| Crystal | Space group | System | Theory | Distance between the Cd-S neighbours that the load stretches most (at 17.5% shear strain) [Å] | Distance between the Cd-S neighbours that the load stretches most (at 21% shear strain) [Å] | Distance between the Cd-S neighbours that the load stretches most (at 24.5% shear strain) [Å] | Distance between the Cd-S neighbours that the load stretches most (at 26.3% shear strain) [Å] | Distance between the Cd-S neighbours that the load stretches most (at 28% shear strain) [Å] | Distance between the Cd-S neighbours that the load stretches most (at 29.8% shear strain) [Å] |
|---|---|---|---|---|---|---|---|---|---|
| CdS | P6$_3$mc, hexagonal | WZ, (10$\bar{1}$0)[$\bar{1}$2$\bar{1}$0] shear loading, other σ$_{ij}$ = 0 | r2SCAN | 2.568 | 2.577 | 2.588 | 2.593 | 2.599 | 2.603 |